Calculated properties

Hf4IrAu [P4/mmm] by r²SCAN (remark: metallic, and in good metals electrons carry most of the heat) -> B/G ratio 2.48, speed of sound (longitudinal) 3.93 km/s, transverse acoustic velocity 2.01 km/s, average sound velocity 2.25 km/s, Debye temperature θD 249 K, theoretical minimum κL 0.61 W/(m·K)
orthorhombic La-Rh-Sn compound La2RhSn4 [Amm2, orthorhombic] by r²SCAN (remark: metallic, and in good metals electrons carry most of the heat) -> B/G ratio 1.98, speed of sound (longitudinal) 3.86 km/s, transverse acoustic velocity 2.12 km/s, average sound velocity 2.37 km/s, Debye temperature θD 234 K, theoretical minimum κL 0.50 W/(m·K)
orthorhombic Ca-Ag-Zn-In compound CaAg2ZnIn [Imm2, orthorhombic] by r²SCAN (remark: metallic, and in good metals electrons carry most of the heat) -> B/G ratio 3.56, speed of sound (longitudinal) 3.42 km/s, transverse acoustic velocity 1.54 km/s, average sound velocity 1.74 km/s, Debye temperature θD 186 K, theoretical minimum κL 0.46 W/(m·K)
triclinic CoS6F2 [P-1, triclinic] by r2SCAN+rVV10 -> B/G ratio 1.77, speed of sound (longitudinal) 3.75 km/s, transverse acoustic velocity 2.13 km/s, average sound velocity 2.37 km/s, Debye temperature θD 269 K, theoretical minimum κL 0.65 W/(m·K)